First-principles data

* CaMg4Pd [Pmma]: r2SCAN meta-GGA share of sunlight that a flat surface absorbs 22 %, plasmonic quality −ε1/ε2 at 532 nm 1.52, reflectance at 532 nm 76 %, transmittance of daylight through a film 10 nm thick 32 %, contrast of the reflectance between polarisations at 532 nm 0 points
* orthorhombic WZnMg2N4 [#31]: r2SCAN meta-GGA energy above competing phases 4 meV/atom
* triclinic ThGeP2N6 [#1]: r2SCAN meta-GGA formation energy -0.77 eV per atom
* cubic ThTe [#221], wavelength: 633, thickness: 10: r2SCAN+rVV10 chroma C* 14, share of sunlight that a flat surface absorbs 50 %, transmittance of daylight through a film 10 nm thick 45 %, width of the hyperbolic range of photon energy 0.00 eV, contrast of the reflectance between polarisations at 633 nm 0 points